DFT results

monoclinic hafnium(IV) oxide, complex formed by a substitutional C impurity at the O site and an interstitial Li atom, charge -1, on the O site with 4 Hf at 2.14 to 2.25 Å, atom: Li with 4 O at 1.84 to 2.13 Å, 1 C at 2.13 Å and 3 Hf at 2.40 to 2.83 Å, part of the defect
functional: r²SCAN ΔSCF
remark: such values missed their lab check, which had only other elements
Li 1s XPS chemical shift vs. Li on the Hf site (q = -3): -0.04 eV
Li 1s initial-state CLS vs. Li_Hf (q = -3): 0.96 eV
final-state relaxation contribution to the Li 1s BE shift (reference: Li on the Hf sublattice at charge -3): -1.00 eV